Q: What does HSE06-D3(BJ)//r2SCAN+rVV10 give for the reaction [C5H7O2]* + HfCp(OMe)3 → OMe* + [C5H7O2]Hf(C5H5)(OMe)2 (HfCp(OMe)3 = (cyclopentadienyl)trimethoxohafnium) at a full inhibitor layer of acetylacetone (enol) (bound by Hacac + NH2* → C5H7O2* + NH3; 3.4 per nm²) on amorphous Si₃N₄ with surface densities of 4.3 NH₂ and 4.3 NH per nm² (slab cell with a surface area of 1.16 nm²) (remark: not checked against measurements; from a constrained structure, not a true saddle; its edge-sharing tetrahedra may be unusually reactive; one patch of a glass that a learned potential made; the slab has a lower form)?
A: The transition-state energy relative to the separated reactants is 3.79 eV and the E_TS − E_IS, with the adsorbed state as initial state (IS) is 4.67 eV.

Task: estimate the ωB97M-V//r2SCAN+rVV10 result for the reaction SiMe2(nBu)(NMe2) → SiMe2(nBu)* + NMe2* (SiMe2(nBu)(NMe2) = butyl(dimethylamino)dimethylsilane) on a-HfO₂ slab with 6.7 surface OH per nm² (slab cell with a surface area of 1.19 nm²) (remark: r2SCAN+rVV10 missed its lab check on barriers; a lower path may exist; one patch of a glass that a learned potential made).
Answer: transition-state energy relative to the separated reactants 0.19 eV

Task: estimate the optB88-vdW//r2SCAN+rVV10 result for the reaction O-H* + MoOF4 → O-MoOF3* + HF at a full inhibitor layer of (dimethylamino)trimethylsilane (bound by SiMe3(NMe2) + H* → SiC3H9* + C2H7N; 2.8 per nm²) on a-SiO₂ slab with 4.1 surface OH per nm² (slab cell with a surface area of 1.45 nm²) (remark: not checked against measurements; an unconfirmed saddle; one patch of a glass that a learned potential made; the slab has a lower form).
Answer: transition-state energy relative to the separated reactants 0.91 eV, E_TS − E_IS, with the adsorbed state as initial state (IS) 1.49 eV and shift of the transition-state energy by the inhibitor, inhibited less uninhibited surface, each at its best site 1.45 eV

Task: estimate the rev-vdW-DF2//r2SCAN+rVV10 result for the reaction Hf(NMe2)4 → Hf(NMe2)3* + NMe2* (Hf(NMe2)4 = tetrakis(dimethylamido)hafnium) at a full inhibitor layer of HCOOH (bound by HCOOH → CHO2* + ½ H2; 7.4 per nm²) on bare W(110) (1.48 nm² cell) (remark: not checked against measurements; from a constrained structure, not a true saddle; the inhibitors move aside, over an unknown barrier).
Answer: transition-state energy relative to the separated reactants 2.78 eV, E_TS − E_IS, with the adsorbed state as initial state (IS) 3.76 eV and shift of the transition-state energy by the inhibitor, inhibited less uninhibited surface, each at its best site 5.78 eV

Task: estimate the r2SCAN+rVV10 result for the reaction Ru(dmbd)(CO)3 → Ru(dmbd)(CO)2* + CO* (Ru(dmbd)(CO)3 = tricarbonyl(2,3-dimethylbutadiene)ruthenium) at a full inhibitor layer of acetylacetone (enol) (bound by Hacac → C5H7O2* + ½ H2; 2.7 per nm²), less one molecule per cell, on bare copper(111) (slab cell with a surface area of 1.48 nm²) (remark: not checked against measurements; from a constrained structure, not a true saddle; the inhibitors move aside, over an unknown barrier).
Answer: transition-state energy relative to the separated reactants -0.83 eV and E_TS − E_IS, with the adsorbed state as initial state (IS) 0.21 eV

Task: estimate the r2SCAN+rVV10 result for the reaction O-H* + InCp → O-In* + CpH (InCp = (cyclopentadienyl)indium) on a-Al₂O₃ slab with 7.2 surface OH per nm² (slab cell with a surface area of 1.11 nm²) (remark: this method missed its lab check on barriers; one patch of a glass that a learned potential made; the slab has a lower form).
Answer: transition-state energy relative to the separated reactants -0.14 eV

Task: estimate the rev-vdW-DF2//r2SCAN+rVV10 result for the reaction MoCl5 → MoCl5* (between the inhibitors) at a full inhibitor layer of acetylacetone (enol) (bound by Hacac → C5H7O2* + ½ H2; 2.5 per nm²) on bare ruthenium(0001) (slab cell with a surface area of 1.57 nm²) (remark: not checked against measurements; the inhibitors move aside, over an unknown barrier; the top may be a constrained point on the way into the layer).
Answer: transition-state energy relative to the separated reactants -0.82 eV

Q: What does optB88-vdW//r2SCAN+rVV10 give for the reaction Ru(tmm)(CO)3 → Ru(tmm)(CO)2* + CO* (Ru(tmm)(CO)3 = tricarbonyl(trimethylenemethane)ruthenium) at a full inhibitor layer of HCOOH (bound by HCOOH → CHO2* + ½ H2; 5.6 per nm²), less one molecule per cell, on TiN(100) (clean surface) (slab cell with a surface area of 1.78 nm²) (remark: not checked against measurements; from a constrained structure, not a true saddle; its electronic state is in doubt; the top may be a constrained point on the way into the layer)?
A: The transition-state energy relative to the separated reactants is 0.34 eV, the E_TS − E_IS, with the adsorbed state as initial state (IS) is 1.43 eV and the shift of the transition-state energy by the inhibitor, inhibited less uninhibited surface, each at its best site is 0.91 eV.